First-principles data

When CsSrCl3 [Pnma] (wavelength: 589) is calculated with HSE06, the refractive index at 589 nm on HSE06's bands is 1.62 and the birefringence at 589 nm on HSE06's bands is 0.002.